CaF6InV (P312, no. 149) by r²SCAN → max. atomic spin moment ms 1.853 Bohr magnetons
NbO5V (Pmn21, no. 31), molybdenum-on-niobium substitution, doped with 25% molybdenum by HSE (remark: doubtful: differences from other cells or methods may come from unequal k-meshes, smearings or other settings) → max. atomic spin moment ms 0.736 Bohr magnetons
Mg2VI6 (P-1) by r2SCAN+D3(BJ) → max. atomic spin moment ms 2.794 Bohr magnetons
(0001) GeNiO3 surface (R-3, no. 148), film thickness 9.1 Å by r²SCAN → max. atomic spin moment ms 1.678 Bohr magnetons
S4SnV (Pmn21, no. 31), 2D sheet, 1 layer thick by r2SCAN+D3(BJ) → max. atomic spin moment ms 1.128 Bohr magnetons
HMnCl3, sheet by DFT-LDA → max. atomic spin moment ms 4.786 Bohr magnetons
bandylite (BClCuH4O4) by GGA-PBEsol → max. atomic spin moment ms 0.672 Bohr magnetons
cubic perovskite potassium trifluoroferrate(II), oxygen-on-fluorine substitution, doped with 16.7% oxygen by GGA-PBEsol (remark: doubtful: the result may have an error that comes from the set-up or the analysis) → max. atomic spin moment ms 3.557 Bohr magnetons
Ga2O7V2 (C2/m, no. 12) by HSE → max. atomic spin moment ms 0.872 Bohr magnetons
O3-NaCoO2 (R-3m), (11-20) surface, 7.2 Å film by HSE → max. atomic spin moment ms 2.913 Bohr magnetons
(11-20) caesium nickel bromide surface (P63/mmc, no. 194), film thickness 14.8 Å by optPBE-vdW → max. atomic spin moment ms 1.379 Bohr magnetons
Li3NpO4 (Fmmm, no. 69) by GGA-PBEsol → max. atomic spin moment ms 1.649 Bohr magnetons